Calculated properties

Sn2ZrHfS8 in P2/m by r2SCAN+D3(BJ) => lattice constant a 6.391 Å, lattice constant b 3.644 Å, lattice constant c 11.83 Å
In6AlGaSb8 in Amm2 by HSE => computed band gap 0.51 eV
HgSn2O2Cl2 in C2/m by GGA-PBEsol => formation energy -1.00 eV/atom
Al6As5Sb in C222, neutral Sb-on-Al antisite defect (Sb_Al) (next to 4 As), 24-atom host supercell, chemical potentials taken from the elemental phases by r²SCAN => formation energy 2.95 eV
β-YF3-type ytterbium fluoride by HSEsol (remark: doubtful; 4f levels left out) => computed widest gap near the Fermi level 9.789 eV
VHfO4 in P2_1/c, (001) slab, 4.9 Å thick film by vdW-DF => electron affinity 5.03 eV
InRh4Se8 in I-4m2 by HISS => density of states within about 0.4 eV of the Fermi level 0.439 states/eV per atom
Cu10HfY in Pmmm, neutral Cu vacancy defect (Vac_Cu) (site 1 of 5), supercell of 24 atoms by r²SCAN => mean outward shift of the defect site's first shell of neighbours -0.112 Å, largest shift of a host atom 0.197 Å